DFT results

## rhombohedral Pb2ZrHfO6 (space group R3m), -0.8% [0001] uniaxial strain
r²SCAN results
remark: doubtful
shortest distance from Pb to its first shell of neighbours: 2.436 Å
longest distance from Pb to its first shell of neighbours: 2.443 Å